Simulation summary

Crystal	System	Functional	Remark	¹⁷O quadrupolar coupling constant C_Q [MHz]	Quadrupole asymmetry parameter η
a-InGaZnO4 (cooling rate 3 K/ps)	O atom (bonded to 1 In, 1 Ga and 2 Zn; 2.75 Å from the defect) at interstitial H (charge +1; as a hydroxyl; nearest metals Ga at 2.3 Å, Ga at 2.7 Å, In at 2.8 Å, Zn at 2.9 Å and In at 3.0 Å)	r²SCAN	such values missed their lab check; a learned potential made the glass; includes a lasting rearrangement of the glass	3.62	0.56